Simulation summary

crystal & symmetry & case & functional & result \\
\hline
LiSbS2 & Cc & - & DFT-HSE06 & calculated direct gap E$_g$^dir 1.01 eV \\
K2CaGeCl6 & Fm-3m & - & DFT-HSE06 & calculated direct gap E$_g$^dir 4.67 eV \\
YAuO3 & Pnma & - & DFT-r2SCAN & calculated direct gap E$_g$^dir 1.71 eV \\
copper difluoride & P2$_1$/c & - & DFT-r2SCAN & calculated direct gap E$_g$^dir 1.36 eV \\
KNa(BH$_4$)$_2$ & P-4m2 & - & DFT-HSE06 & calculated direct gap E$_g$^dir 7.62 eV \\
RbFeCoH$_6$ & P3m1 & nonmagnetic calculation & DFT-r2SCAN & calculated direct gap E$_g$^dir 0.61 eV \\
caesium dibromochloride & Pmc2$_1$ & - & DFT-HSE06 & calculated direct gap E$_g$^dir 3.39 eV \\
LiAu$_3$O$_2$ & Ibam & - & DFT-HSE06 & calculated direct gap E$_g$^dir 1.34 eV; density 11.91 g cm⁻³; signed distance to the hull of all other phases (positive above) 192 meV atom⁻¹ \\
TaWO5(OH) & P1 & - & r2SCAN+rVV10 & calculated direct gap E$_g$^dir 2.99 eV \\
ZnB2Se4 & I-4 & - & DFT-HSE06 & calculated direct gap E$_g$^dir 3.25 eV \\
TlVO2(SeO3) & Pna21 & - & DFT-HSE06 & calculated direct gap E$_g$^dir 3.54 eV \\
SrZnGeO$_4$ & I-4 & - & DFT-PBEsol & calculated direct gap E$_g$^dir 2.93 eV \\